First-principles data

Task: estimate the r2SCAN+rVV10 result for rhombohedral strontium copper silicide (Sr2CuSi) in R3m.
Answer: EFG Vzz (Cu) 8.27 ×10²¹ V/m², electric field gradient asymmetry η at the copper nucleus 0.00, Cu quadrupolar coupling constant CQ (absolute value) 44.0 MHz, highest ν_NQR(Cu) 22.0 MHz, EFG Vzz (Si) -0.16 ×10²¹ V/m² and electric field gradient asymmetry η at the silicon nucleus 0.00

Q: What does r²SCAN give for triclinic Ba-Au-Al-Sn compound BaAu6Al2Sn2 in P-1?
A: The EFG Vzz (Ba) is 9.32 ×10²¹ V/m², the electric field gradient asymmetry η at the barium nucleus is 0.58, the Ba quadrupolar coupling constant CQ (absolute value) is 53.2 MHz, the highest ν_NQR(Ba) is 28.0 MHz, the EFG Vzz (Al) is 3.53 ×10²¹ V/m² and the electric field gradient asymmetry η at the aluminum nucleus is 0.60.